When the reaction SiH3CH3* → SiH2CH3* + H* on Si-terminated tetragonal WSi2(112) precovered with 16.9 F per nm² (1.24 nm² cell) is calculated with harmonic transition-state theory on RPBE//rev-vdW-DF2 (remark: the layer has a lower arrangement that the search missed; the surface itself rearranges; counts from the reactant's rearranged layer; the top may be too high, as its layer is in a higher form than the reactant's; may include a further rebuilding of the surface), the log10 γ (reaction probability per gas-phase collision with the surface, no blocking by the layer, 300 °C) is -26.6.
When near-interfacial nitrogen vacancy in the Al2O3/Al0.25Ga0.75N(0001) system (depth 0.9 Å in Al0.25Ga0.75N, interface 2 = N-polar (000-1) Al0.25Ga0.75N meeting Al2O3, 1 Al + 3 Ga nearest neighbours) is calculated with DFT-HSE06 (remark: one site in one model; shallow levels aren't counted; the defect moves or rebonds away from this site; includes a wider rearrangement of the stack), the charge state with minimum formation energy at the Al0.25Ga0.75N VBM is 3 e and the stable charge state at the CBM of Al0.25Ga0.75N is 0.00 e.